Calculated properties

## W at the coincidence interface of Mo(110) with Ti(0001), one solute atom per 1.05 nm², matched at 15:14 surface cells, rotated by 0.4°, Ti strained by 1.4% and -0.6%
r2SCAN meta-GGA results
remark: not checked against measurements; an idealized interface, with no sites tried inside the Ti; the partner has distorted; a lower, rearranged form isn't counted; the host has moments that may be an artifact
free-surface segregation energy from a substitutional site in bulk Mo (negative if bound) (solute on the Ti fracture surface): 2.58 eV

## the transition state of the gas-phase protolysis Pt(CH3)2(cod) + CH3OH → Pt(CH3O)(CH3)(cod) + CH4, singlet path; cod: 1,5-cyclooctadiene
ωB97X-D3(BJ) results
H-C distance (forming bond): 1.39 Å
H-C Mayer bond order (forming bond): 0.48

## 1.85 at.% In-substituted Si (Fd-3m, impurity density 9.2×10²⁰ cm⁻³), periodic arrangement of neutral dopant atoms, cell size and shape as in the undoped r2SCAN bulk
r2SCAN meta-GGA results
remark: not checked against measurements
computed change in the band gap from the dopants' lattice strain alone: 0.019 eV

## sulfur at the coincidence-lattice interface of copper (111) with the (0001) face of β-phase Si3N4, most compressed Cu site substituted (one solute per 0.50 nm²), 9:1 commensurate cells, misorientation 0°, Si3N4 strains -0.3% and -0.3%
r2SCAN meta-GGA results
remark: not checked against measurements; an idealized interface, with no sites tried inside the Si3N4
segregation energy from a substitutional site in bulk Cu (negative if bound): -0.15 eV